First-principles data

When orthorhombic FeTeS (space group #31) is calculated with r2SCAN, the root-mean-square displacement of iron atoms along a at 298 K is 0.062 Å, the rms displacement u_rms of Fe along [010] at T = 298 K is 0.056 Å, the rms vibrational amplitude of iron in the c direction at 298 K is 0.058 Å, the root-mean-square displacement of tellurium atoms along a at 298 K is 0.060 Å, the rms displacement u_rms of Te along [010] at T = 298 K is 0.058 Å and the rms vibrational amplitude of tellurium in the c direction at 298 K is 0.058 Å.

We ran r2SCAN on CuInZrS3 (space group P21/m) and found that its root-mean-square displacement of copper atoms along a at 298 K is 0.135 Å, its rms displacement u_rms of Cu along [010] at T = 298 K is 0.109 Å, its rms vibrational amplitude of copper in the c direction at 298 K is 0.123 Å, its root-mean-square displacement of indium atoms along a at 298 K is 0.203 Å, its rms displacement u_rms of In along [010] at T = 298 K is 0.196 Å and its rms vibrational amplitude of indium in the c direction at 298 K is 0.244 Å.

We ran r2SCAN on tetragonal intermetallic MnCoAl₂ (space group #123) and found that its rms vibrational amplitude of manganese in the c direction at 298 K is 0.066 Å, its rms vibrational amplitude of manganese in a direction perpendicular to c at 298 K is 0.066 Å, its rms vibrational amplitude of cobalt in the c direction at 298 K is 0.074 Å, its rms vibrational amplitude of cobalt in a direction perpendicular to c at 298 K is 0.059 Å, its rms vibrational amplitude of aluminum in the c direction at 298 K is 0.071 Å and its rms vibrational amplitude of aluminum in a direction perpendicular to c at 298 K is 0.065 Å.

When orthorhombic cesium gold tin sulfide (Cs₂Au₂SnS₄) (space group #70) is calculated with r²SCAN+rVV10, the root-mean-square displacement of cesium atoms along a at 298 K is 0.180 Å, the rms displacement u_rms of Cs along [010] at T = 298 K is 0.164 Å, the rms vibrational amplitude of cesium in the c direction at 298 K is 0.158 Å, the root-mean-square displacement of gold atoms along a at 298 K is 0.126 Å, the rms displacement u_rms of Au along [010] at T = 298 K is 0.150 Å and the rms vibrational amplitude of gold in the c direction at 298 K is 0.150 Å.

When tetragonal copper magnesium gallium selenide (CuMg₂GaSe₄) (space group #121) is calculated with r2SCAN, the rms vibrational amplitude of selenium in the c direction at 298 K is 0.104 Å and the rms vibrational amplitude of selenium in a direction perpendicular to c at 298 K is 0.106 Å.

When rhombohedral La₂SF₄ (space group #166) is calculated with r2SCAN, the rms vibrational amplitude of lanthanum in the c direction at 298 K is 0.080 Å, the rms vibrational amplitude of lanthanum in a direction perpendicular to c at 298 K is 0.074 Å, the rms vibrational amplitude of sulfur in the c direction at 298 K is 0.082 Å, the rms vibrational amplitude of sulfur in a direction perpendicular to c at 298 K is 0.101 Å, the rms vibrational amplitude of fluorine in the c direction at 298 K is 0.125 Å and the rms vibrational amplitude of fluorine in a direction perpendicular to c at 298 K is 0.099 Å.

We ran r2SCAN on titanite-type CaAlSiO₄F and found that its root-mean-square displacement of fluorine atoms along a at 298 K is 0.094 Å, its rms displacement u_rms of F along [010] at T = 298 K is 0.069 Å and its rms vibrational amplitude of fluorine in the c direction at 298 K is 0.060 Å.

When orthorhombic cesium silver neptunium sulfide (CsAgNpS₃) (space group #63) is calculated with r²SCAN+rVV10, the root-mean-square displacement of cesium atoms along a at 298 K is 0.135 Å, the rms displacement u_rms of Cs along [010] at T = 298 K is 0.121 Å, the rms vibrational amplitude of cesium in the c direction at 298 K is 0.147 Å, the root-mean-square displacement of silver atoms along a at 298 K is 0.112 Å, the rms displacement u_rms of Ag along [010] at T = 298 K is 0.143 Å and the rms vibrational amplitude of silver in the c direction at 298 K is 0.094 Å.